Computed values

rev-vdW-DF2 predicts that tetragonal CaRu2Al3 intermetallic (P4/mmm) (remark: without LO-TO splitting) has a highest phonon wavenumber at q = 0 (without LO–TO splitting) of 368 cm-1.
LC-ωPBE predicts that orthorhombic calcium lead titanium oxide CaPbTi2O6 (Amm2) has a calculated direct band gap of 8.732 eV.
HSE06 hybrid DFT predicts that cubic Ni2GaAl intermetallic (Fm-3m) has a D(E) averaged from about 0.2 eV below to about 0.2 eV above EF of 0.301 states/eV per atom and an avg. Fermi velocity vF of 10.08 10⁵ m/s.
OFR2 gives hexagonal titanium aluminum arsenide Ti6Al2As (P-62m) (on the lattice of Ti6Ga2As) a calculated bandgap of 0.00 eV.